DFT results

We ran CCSD(T)//ωB97X-D3(BJ) on the gas-phase dissociative ionization e⁻ + SiH2(OH) → SiH(OH)⁺ + H + 2 e⁻ (remark: not checked against measurements) and found that its thermochemical threshold E_th(0 K) is 11.11 eV.
When the reaction Ga (second layer) + Si (top layer) → Ga (top layer) + Si (second layer) (direct exchange between the top two layers; the two bonded atoms swap places directly, with no adatom or vacancy to help) on clean Si(001)-2×1 (2.36 nm² cell) is calculated with RPBE//r²SCAN+rVV10 (remark: not checked against measurements; a bare dimer is flat rather than buckled in some state; its electronic state is in doubt), the activation energy E_a is 0.93 eV, the reverse barrier is 1.50 eV and the maximum uphill energy along the reaction pathway, from any state to any later one is 0.93 eV.